## TiSiC2 (space group P3m1), at 3 GPa
PBE results
static ε_r: 19

## ordered Sn0.1Si0.9 (space group I-4)
PBE results
static ε_r: 14

## tetragonal BaO2 (space group I4/mmm), +3.6% shear strain between [001] and [100]
PBE results
static ε_r: 19
lab value: unstrained BaO2 (I4/mmm): static permittivity 10.7 (298 K, at 2 MHz)

## zinc-blende CdS (space group F-43m), +0.75% biaxial strain in the (111) plane
PBEsol results
remark: doubtful
static ε_r: 10
lab value: unstrained CdS (P63mc): static permittivity 10

## cubic BAs (space group F-43m), +1% biaxial strain in the (001) plane
PBE results
static ε_r: 10

## wurtzite MgTe, -3.6% biaxial strain in the (0001) plane
PBEsol results
static ε_r: 8
lab value: unstrained MgTe (β, wurtzite, P63mc): static permittivity 6.1

## InGa2AlO6 (space group R3)
PBEsol results
static ε_r: 14

## ordered CdS0.75Se0.25 (space group P3m1), at 2 GPa
PBE results
remark: doubtful
static ε_r: 10

## Cs2O (space group R-3m)
PBE results
remark: doubtful
static ε_r: 12

## ordered Cd0.5Zn0.5S (space group P3m1)
PBE results
remark: doubtful
static ε_r: 10

## cubic Rb2SiF6 (space group Fm-3m), +0.5% uniaxial strain along [001]
PBE results
static ε_r: 6

## Cd3ZnS2Se2 (space group Cmm2)
PBEsol results
remark: doubtful
static ε_r: 11

## ordered HfS1.75Se0.25 (space group P3m1)
PBE+D3(BJ) results
remark: doubtful
static ε_r: 32

## GaAl2Sb3 (space group Imm2), +2.25% uniaxial strain along [010]
PBEsol results
remark: doubtful
static ε_r: 16

## P-Cu2WS4, +3% biaxial strain in the (001) plane, other dimensions held
PBE+D3(BJ) results
static ε_r: 6

## Cs2NaAlCl6 (space group Fm-3m)
PBEsol results
static ε_r: 7

## TiSiO4 (space group Cmmm)
PBEsol results
remark: doubtful
static ε_r: 103
lab value: Ti0.5Si0.5O2 (alloy): static permittivity 23 (sol-gel film calcined at 600 C, 0.5 kHz to 13 MHz, approximate)

## Al5N4As (space group I-4)
PBEsol results
static ε_r: 11

## AlAsO4 (space group I-4), -3% uniaxial strain along [001], other dimensions held
PBEsol results
static ε_r: 4

## antifluorite Li2S
PBE results
static ε_r: 8

## wurtzite AlN (space group P63mc)
r2SCAN+D3(BJ) results
static ε_r: 8
lab value: static permittivity 8.5 (hexagonal)

## LiInO2 (space group P41212)
PBEsol results
static ε_r: 8

## Y2O2Se (space group P-3m1), +2% uniaxial strain along [0001], other dimensions held
PBE results
static ε_r: 16

## defect chalcopyrite CdIn2Te4 (space group I-4), +0.8% uniaxial strain along [001]
PBEsol results
remark: doubtful
static ε_r: 13

## Cs2HBr (space group P4/mmm)
PBE results
static ε_r: 22

## rock-salt RbH (space group Fm-3m)
r2SCAN results
static ε_r: 8

## Al2O3 (space group R3m), +2.4% uniaxial strain along [0001]
PBE results
static ε_r: 20
lab value: unstrained Al2O3 (phase not stated): static permittivity 9 (293 K, at 60 Hz)

## ordered Si0.5Ge0.5O2 (space group Cmmm)
PBEsol results
static ε_r: 12

## RbBr (space group Pm-3m), +2.25% shear strain between [001] and [110]
LDA results
static ε_r: 7
lab value: unstrained RbBr (Fm-3m): static permittivity 5 (at 2 MHz)

## ZrSiO4 (space group P2)
PBEsol results
static ε_r: 7
lab value: ZrSiO4 (zircon, I41/amd): static permittivity 12 (ceramic, approximate value)

## wurtzite ZnSe (space group P63mc)
PBE results
remark: doubtful
static ε_r: 10
lab value: ZnSe (zincblende, F-43m): static permittivity 9.2

## ScCuS2 (space group P3m1)
PBE results
static ε_r: 21